Computed values

non-crystalline Ga2O3, O atom (bonded to 3 Ga; 3.17 Å from the defect) at an O vacancy (charge +2; the missing O was bonded to 3 Ga; nearest metals Ga at 2.4 Å, Ga at 2.7 Å, Ga at 2.8 Å, Ga at 3.0 Å and Ga at 3.0 Å) by LAK on r2SCAN geometries (remark: such values missed their lab check; a learned potential made the glass) => ¹⁷O quadrupole coupling constant (C_Q) 5.15 MHz
amorphous In-Ga-Zn oxide (In:Ga:Zn = 2:1:3), O atom (bonded to 2 In and 2 Zn; 3.74 Å from the defect) at interstitial H (charge -1; as a hydroxyl; nearest metals Zn at 2.4 Å, Ga at 2.5 Å, Ga at 2.5 Å, Ga at 2.6 Å and Zn at 3.3 Å) by LAK on r2SCAN geometries (remark: such values missed their lab check; a learned potential made the glass; metals trap two of the electrons, and in HSE06 such forms are almost never as stable as charge +1; includes a lasting rearrangement of the glass) => ¹⁷O quadrupole coupling constant (C_Q) -3.29 MHz
amorphous In-Ga-Zn oxide (In:Ga:Zn = 3:1:1), O atom (bonded to 3 In; 3.62 Å from the defect) at interstitial H (charge +1; as a hydroxyl; nearest metals In at 2.4 Å, Zn at 2.5 Å, Zn at 2.6 Å, In at 2.6 Å and In at 2.6 Å) by LAK on r2SCAN geometries (remark: such values missed their lab check; a learned potential made the glass) => ¹⁷O quadrupole coupling constant (C_Q) 3.32 MHz
amorphous In-Ga oxide (In:Ga = 1:2), O atom (bonded to 1 In and 2 Ga; 2.67 Å from the defect) at an O vacancy holding one H (charge -1; as H on metal; the missing O was bonded to 3 Ga; nearest metals Ga at 1.6 Å, Ga at 2.1 Å, Ga at 2.9 Å, In at 3.1 Å and In at 3.4 Å) by r2SCAN (remark: such values missed their lab check; a learned potential made the glass; metals trap two of the electrons, and in HSE06 such forms are almost never as stable as charge +1; includes a lasting rearrangement of the glass) => ¹⁷O quadrupole coupling constant (C_Q) 5.04 MHz, EFG asymmetry parameter η 0.67
amorphous In-Ga oxide (In:Ga = 2:1), O atom (bonded to 3 In and 1 Ga at 2.04 to 2.25 Å), defect-free, quenched sample 3 by r2SCAN (remark: such values missed their lab check; a learned potential made the glass; the sign means little, as η is near 1) => ¹⁷O quadrupole coupling constant (C_Q) 2.09 MHz, EFG asymmetry parameter η 0.95
amorphous indium-zinc oxide (1:1 In:Zn), O atom (bonded to 2 In and 2 Zn; 3.25 Å from the defect) at interstitial H (charge -1; as a hydroxyl; nearest metals Zn at 2.4 Å, Zn at 2.5 Å, Zn at 2.8 Å, Zn at 2.8 Å and Zn at 2.8 Å) by r2SCAN (remark: such values missed their lab check; a learned potential made the glass; it may ionize in a larger cell; metals trap two of the electrons, and in HSE06 such forms are almost never as stable as charge +1) => ¹⁷O quadrupole coupling constant (C_Q) 2.48 MHz, EFG asymmetry parameter η 0.89
amorphous gallium-zinc oxide (1:1 Ga:Zn), O atom (bonded to 2 Ga and 1 Zn at 1.81 to 1.95 Å) (the higher in coupling of 2 such), pristine, quenched model 4 by r2SCAN (remark: such values missed their lab check; a learned potential made the glass) => ¹⁷O quadrupole coupling constant (C_Q) 5.21 MHz, EFG asymmetry parameter η 0.18
amorphous indium-gallium oxide (1:5 In:Ga), O atom (bonded to 1 In and 2 Ga; 3.51 Å from the defect) at interstitial H (charge -1; as H on metal; nearest metals Ga at 1.6 Å, Ga at 2.9 Å, In at 3.4 Å, In at 3.4 Å and Ga at 3.5 Å) by LAK on r2SCAN geometries (remark: such values missed their lab check; a learned potential made the glass; usually not the lowest form at this charge) => ¹⁷O quadrupole coupling constant (C_Q) 4.90 MHz
amorphous In-Zn oxide (In:Zn = 1:2), O atom (bonded to 1 In and 3 Zn at 1.98 to 2.17 Å), defect-free, quenched sample 7 by r2SCAN (remark: such values missed their lab check; a learned potential made the glass; the sign means little, as η is near 1) => ¹⁷O quadrupole coupling constant (C_Q) -2.98 MHz, EFG asymmetry parameter η 0.97
amorphous oxide with a metal composition of In:Ga:Zn = 3:2:1, O atom (bonded to 3 In; 3.12 Å from the defect) at an O vacancy holding one H (charge +1; as H on metal; the missing O was bonded to 2 In and 2 Ga; nearest metals Ga at 1.8 Å, Ga at 2.1 Å, In at 2.5 Å, In at 2.6 Å and In at 3.6 Å) by HSE06 on r2SCAN geometries (remark: such values missed their lab check; a learned potential made the glass) => ¹⁷O quadrupole coupling constant (C_Q) 6.83 MHz
amorphous indium-gallium oxide (1:1 In:Ga), O atom (bonded to 1 In and 2 Ga; 2.74 Å from the defect) at interstitial H (charge -1; as a hydroxyl; nearest metals Ga at 2.4 Å, In at 2.5 Å, In at 2.6 Å, Ga at 2.6 Å and Ga at 2.8 Å) by r2SCAN (remark: such values missed their lab check; a learned potential made the glass; it may ionize in a larger cell; metals trap two of the electrons, and in HSE06 such forms are almost never as stable as charge +1; includes a lasting rearrangement of the glass) => ¹⁷O quadrupole coupling constant (C_Q) 4.91 MHz, EFG asymmetry parameter η 0.76
amorphous Ga-Zn oxide (Ga:Zn = 5:1), O atom (bonded to 3 Ga; 2.37 Å from the defect) at interstitial H (charge -1; as a hydroxyl; nearest metals Ga at 2.3 Å, Ga at 2.4 Å, Ga at 2.4 Å, Zn at 2.7 Å and Ga at 3.1 Å) by HSE06 on r2SCAN geometries (remark: such values missed their lab check; a learned potential made the glass; metals trap two of the electrons; includes a lasting rearrangement of the glass) => ¹⁷O quadrupole coupling constant (C_Q) 5.84 MHz
amorphous In-Zn oxide (In:Zn = 5:1), O atom (bonded to 4 In at 2.10 to 2.43 Å), defect-free, quenched sample 3 by r2SCAN (remark: such values missed their lab check; a learned potential made the glass) => ¹⁷O quadrupole coupling constant (C_Q) 4.83 MHz, EFG asymmetry parameter η 0.44
amorphous oxide with a metal composition of In:Ga:Zn = 1:3:6, O atom (bonded to 2 Ga and 1 Zn at 1.83 to 1.96 Å), pristine, quenched model 6 by r2SCAN (remark: such values missed their lab check; a learned potential made the glass) => ¹⁷O quadrupole coupling constant (C_Q) 5.12 MHz, EFG asymmetry parameter η 0.51
amorphous oxide with a metal composition of In:Ga:Zn = 10:1:1, O atom (bonded to 4 In at 2.12 to 2.48 Å), pristine, quenched model 6 by r2SCAN (remark: such values missed their lab check; a learned potential made the glass) => ¹⁷O quadrupole coupling constant (C_Q) 2.73 MHz, EFG asymmetry parameter η 0.24
amorphous InGaZnO4 (cooled at 270 K/ps), O atom (bonded to 2 In, 1 Ga and 1 Zn; 3.92 Å from the defect) at an O vacancy with one H 4.0 Å away (charge +1; as H on metal; the missing O was bonded to 1 In and 2 Zn; the metals nearest to the vacant site are Zn at 1.8 Å, In at 2.2 Å, Zn at 2.3 Å, In at 2.8 Å and Ga at 3.1 Å) by r2SCAN (remark: such values missed their lab check; a learned potential made the glass; includes a lasting rearrangement of the glass) => ¹⁷O quadrupole coupling constant (C_Q) 2.43 MHz, EFG asymmetry parameter η 0.74
amorphous oxide with a metal composition of In:Ga:Zn = 2:1:2, O atom (bonded to 3 In and 1 Ga at 1.89 to 2.35 Å), pristine, quenched model 5 by HSE06 on r2SCAN geometries (remark: such values missed their lab check; a learned potential made the glass) => ¹⁷O quadrupole coupling constant (C_Q) 3.03 MHz
amorphous gallium-zinc oxide (2:1 Ga:Zn), O atom (bonded to 2 Ga and 1 Zn; 3.08 Å from the defect) at an O vacancy holding two H (charge +2; as one H on metal and a hydroxyl; the missing O was bonded to 2 Ga and 1 Zn; nearest metals Zn at 1.7 Å, Ga at 1.8 Å, Ga at 3.1 Å, Ga at 3.3 Å and Ga at 3.3 Å) by LAK on r2SCAN geometries (remark: such values missed their lab check; a learned potential made the glass; includes a lasting rearrangement of the glass) => ¹⁷O quadrupole coupling constant (C_Q) 3.70 MHz
amorphous oxide with a metal composition of In:Ga:Zn = 4:1:1, O atom (bonded to 2 In and 1 Ga; 3.15 Å from the defect) at an O vacancy holding one H (charge +1; as H on metal; the missing O was bonded to 3 In; nearest metals In at 2.1 Å, In at 2.2 Å, In at 2.9 Å, In at 3.7 Å and In at 3.7 Å) by r2SCAN (remark: such values missed their lab check; a learned potential made the glass) => ¹⁷O quadrupole coupling constant (C_Q) 4.03 MHz, EFG asymmetry parameter η 0.86
amorphous gallium-zinc oxide (1:5 Ga:Zn), O atom (bonded to 4 Zn; 3.14 Å from the defect) at an O vacancy (charge 0; the missing O was bonded to 1 Ga and 2 Zn; nearest metals Zn at 1.6 Å, Zn at 1.6 Å, Ga at 2.4 Å, Zn at 2.7 Å and Zn at 2.8 Å) by LAK on r2SCAN geometries (remark: such values missed their lab check; a learned potential made the glass) => ¹⁷O quadrupole coupling constant (C_Q) -2.36 MHz
amorphous In-Ga-Zn oxide (In:Ga:Zn = 2:3:1), O atom (bonded to 2 In, 1 Ga and 1 Zn; 2.56 Å from the defect) at an O vacancy with one H 5.5 Å away (charge +1; as H on metal; the missing O was bonded to 1 In and 2 Ga; the metals nearest to the vacant site are Ga at 1.8 Å, Ga at 2.1 Å, In at 2.3 Å, Ga at 2.8 Å and Ga at 3.3 Å) by r2SCAN (remark: such values missed their lab check; a learned potential made the glass) => ¹⁷O quadrupole coupling constant (C_Q) 1.75 MHz, EFG asymmetry parameter η 0.89
amorphous oxide with a metal composition of In:Ga:Zn = 1:1:2, O atom (of a hydroxyl; neighbours Zn at 2.00 Å (which has 4 O), Zn at 2.05 Å (3 O), Zn at 2.05 Å (6 O); H at 0.980 Å; 0.98 Å from the defect) at interstitial H (charge -1; as a hydroxyl; nearest metals Zn at 2.5 Å, Zn at 2.5 Å, Zn at 2.7 Å, Ga at 2.8 Å and In at 3.1 Å) by r2SCAN (remark: such values missed their lab check; a learned potential made the glass; it may ionize in a larger cell; metals trap two of the electrons, and in HSE06 such forms are almost never as stable as charge +1; includes a lasting rearrangement of the glass) => ¹⁷O quadrupole coupling constant (C_Q) -5.07 MHz, EFG asymmetry parameter η 0.48
non-crystalline In2O3, O atom (bonded to 3 In at 2.06 to 2.14 Å) (the lower in coupling of 2 such), pristine, quenched model 6 by r2SCAN (remark: such values missed their lab check; a learned potential made the glass) => ¹⁷O quadrupole coupling constant (C_Q) 4.03 MHz, EFG asymmetry parameter η 0.45
amorphous In-Zn oxide (In:Zn = 2:1), O atom (bonded to 3 In and 1 Zn; 3.53 Å from the defect) at an O vacancy (charge 0; the missing O was bonded to 3 In and 1 Zn; nearest metals In at 1.6 Å, In at 2.1 Å, In at 2.4 Å, Zn at 2.7 Å and In at 3.7 Å) by HSE06 on r2SCAN geometries (remark: such values missed their lab check; a learned potential made the glass; it may ionize in a larger cell) => ¹⁷O quadrupole coupling constant (C_Q) -1.42 MHz